Computed values

Q: What does r2SCAN give for ZrN (space group Fm-3m) (in hydrostatic tension) (remark: past the first instability in r2SCAN)?
A: The d(Zr–N) of the most stretched bond at mean linear strain ε = 8% is 2.476 Å, the d(Zr–N) of the most stretched bond at mean linear strain ε = 10% is 2.522 Å, the d(Zr–N) of the most stretched bond at mean linear strain ε = 12% is 2.568 Å, the d(Zr–N) of the most stretched bond at mean linear strain ε = 14% is 2.614 Å, the d(Zr–N) of the most stretched bond at mean linear strain ε = 16% is 2.660 Å and the d(Zr–N) of the most stretched bond at mean linear strain ε = 18% is 2.706 Å.